First-principles data

GeSb2Te4, sheet, -1% uniaxial strain along a shortest lattice vector
functional: DFT-PBEsol
remark: doubtful
EA: 4.64 eV

Pb2SeTe, sheet, on the lattice of Sn2SeTe
functional: DFT-PBEsol
remark: doubtful
EA: 3.58 eV